Computed values

DFT-PBEsol gives Ni (space group Fm-3m) (in shear on (110) along [001], other stresses relaxed) (remark: past the first instability in PBEsol) a relative volume change at 17.5% shear strain of 2.6 %, a relative volume change at 21% shear strain of 3.7 %, a relative volume change at 24.5% shear strain of 5.0 %, a relative volume change at 28% shear strain of 6.4 %, a relative volume change at 30% shear strain of 7.2 % and a relative volume change at 31.5% shear strain of 7.7 %.
DFT-r2SCAN gives beryllium selenide (BeSe) (space group F4̄3m) (under uniaxial tension along [100], all other stress components relaxed) a volume strain ε_V in tension at ε = 1% of 0.4 %, a volume strain ε_V in tension at ε = 2.5% of 1.1 %, a volume strain ε_V in tension at ε = 5% of 2.4 %, a volume strain ε_V in tension at ε = 7.5% of 3.7 %, a volume strain ε_V in tension at ε = 10% of 5.2 % and a volume strain ε_V in tension at ε = 12.5% of 6.7 %.
DFT-r2SCAN predicts that wolfram (W) (space group Pm3̄n) (A15 structure, (001)[110] shear, all other stress components relaxed) has a relative volume change at 21% shear strain of 1.1 % and a relative volume change at 24.5% shear strain of 1.5 %.
DFT-r2SCAN gives copper monoiodide (CuI) (space group F4̄3m) (under uniaxial tension along [110], all other stress components relaxed) a volume strain ε_V in tension at ε = 15% of 3.6 %.
DFT-r2SCAN predicts that GaN (space group F-43m) (in shear on (111) along [11-2], other stresses relaxed) has a relative volume change at 1.4% shear strain of 0.0 %, a relative volume change at 3.5% shear strain of 0.0 %, a relative volume change at 7% shear strain of -0.2 %, a relative volume change at 10.5% shear strain of -0.4 %, a relative volume change at 14% shear strain of -0.7 % and a relative volume change at 17.5% shear strain of -1.0 %.
DFT-r2SCAN gives an ordered alloy with As substituting for 1 of 16 Ge atoms in germanium (Ge) (space group Fd3̄m) (neutral Ge₁₅As supercell, space group F4̄3m, (111)[112̄] shear, all other stress components relaxed) a relative volume change at 21% shear strain of -1.8 %, a relative volume change at 24.5% shear strain of -2.2 %, a relative volume change at 28% shear strain of -2.7 %, a relative volume change at 31.5% shear strain of -3.4 %, a relative volume change at 33.2% shear strain of -3.8 % and a relative volume change at 35% shear strain of -4.3 %.
DFT-r2SCAN gives IrAl₃ (space group P6₃/mmc) (Na₃As structure, under uniaxial tensile stress along [0001]) a volume strain ε_V in tension at ε = 1% of 0.8 %, a volume strain ε_V in tension at ε = 2.5% of 2.0 %, a volume strain ε_V in tension at ε = 5% of 3.9 %, a volume strain ε_V in tension at ε = 7.5% of 6.0 %, a volume strain ε_V in tension at ε = 10% of 7.9 % and a volume strain ε_V in tension at ε = 12.5% of 10.0 %.
DFT-r2SCAN gives nickel monogermanide (NiGe) (space group Pnma) (isostructural with MnP, axes chosen so that b < a < c, pulled parallel to [100], only the axial stress nonzero) a volume strain ε_V in tension at ε = 15% of 1.7 %, a volume strain ε_V in tension at ε = 17.5% of 1.9 %, a volume strain ε_V in tension at ε = 20% of 2.2 %, a volume strain ε_V in tension at ε = 22.5% of 2.4 %, a volume strain ε_V in tension at ε = 24% of 2.5 % and a volume strain ε_V in tension at ε = 25% of 2.6 %.
DFT-r2SCAN gives trigermanium tetranitride (Ge₃N₄) (space group P6₃/m) (β-Si₃N₄ type, [0001] tension, other stress components relaxed) a volume strain ε_V in tension at ε = 1% of 0.6 %, a volume strain ε_V in tension at ε = 2.5% of 1.5 %, a volume strain ε_V in tension at ε = 5% of 3.0 %, a volume strain ε_V in tension at ε = 7.5% of 4.3 %, a volume strain ε_V in tension at ε = 10% of 5.5 % and a volume strain ε_V in tension at ε = 12.5% of 6.8 %.
DFT-r2SCAN predicts that gallium(III) antimonide (GaSb) (space group F4̄3m) ((111) biaxial tension, equal in-plane strains, zero out-of-plane normal stress) has a change in volume when biaxially strained by 24% of 40.7 % and a change in volume when biaxially strained by 26% of 44.3 %.
DFT-r2SCAN predicts that W5Si3 (space group I4/mcm) (W5Si3-type structure, in tension along [110], other stresses relaxed) (remark: past the first instability in r2SCAN) has a volume strain ε_V in tension at ε = 12.5% of 5.5 %, a volume strain ε_V in tension at ε = 15% of 6.6 %, a volume strain ε_V in tension at ε = 17.5% of 7.7 % and a volume strain ε_V in tension at ε = 20% of 9.0 %.
DFT-r2SCAN gives V2AlC (space group P63/mmc) (MAX-phase structure, in tension along [10-10], other stresses relaxed) a volume strain ε_V in tension at ε = 15% of 8.2 %, a volume strain ε_V in tension at ε = 17.5% of 9.6 %, a volume strain ε_V in tension at ε = 20% of 11.0 %, a volume strain ε_V in tension at ε = 22.5% of 12.3 %, a volume strain ε_V in tension at ε = 25% of 13.4 % and a volume strain ε_V in tension at ε = 27.5% of 14.6 %.